{"compound": "Eu2AlF7", "space_group": "P21/c", "method": "DFT-PBE", "net magnetic moment μ [μ_B/atom]": 1.40}
{"compound": "Ti₆GeSb", "space_group": "Pm3̄", "method": "DFT-r2SCAN", "net magnetic moment μ [μ_B/atom]": 0.68}
{"compound": "Li₃BeTeBr₃", "space_group": "P3m1", "method": "DFT-r2SCAN", "net magnetic moment μ [μ_B/atom]": 0.00}
{"compound": "NaAgTa₂O₆", "space_group": "R3̄", "method": "DFT-r2SCAN", "net magnetic moment μ [μ_B/atom]": 0.00}
{"compound": "Hf₂NiBe", "space_group": "Amm2", "method": "DFT-r2SCAN", "net magnetic moment μ [μ_B/atom]": 0.00}
{"compound": "K₄Ta₆O₁₇", "space_group": "Cmmm", "method": "DFT-r2SCAN", "net magnetic moment μ [μ_B/atom]": 0.00}
{"compound": "LuNpF₆", "space_group": "Pmn2₁", "method": "DFT-r2SCAN", "remark": "the magnetic order is undecided", "net magnetic moment μ [μ_B/atom]": 0.00}
{"compound": "NaLaSe₂", "space_group": "I4₁/amd", "method": "DFT-r2SCAN", "net magnetic moment μ [μ_B/atom]": 0.00}
{"compound": "CrMnAs", "space_group": "P4/nmm", "method": "DFT-r2SCAN", "net magnetic moment μ [μ_B/atom]": 0.00}
{"compound": "VMo₂N₃", "space_group": "P6₃mc", "method": "DFT-r2SCAN", "net magnetic moment μ [μ_B/atom]": 0.00}
{"compound": "KMnO₂", "space_group": "P2₁/m", "method": "r2SCAN+U+rVV10", "net magnetic moment μ [μ_B/atom]": 0.00}
{"compound": "Ni₃V₂S₆", "space_group": "C2/m", "method": "DFT-r2SCAN", "net magnetic moment μ [μ_B/atom]": 0.00}